compound	space group	system	functional	remark	surface energy per unit area [J m⁻²]
Ag5Au2In5(SO4)12	P2/m	(110) surface	DFT (r2SCAN)	perhaps lowered by a distortion	0.64
C40 TaSi2(10-13) surface	-	-	DFT (r2SCAN)	-	2.32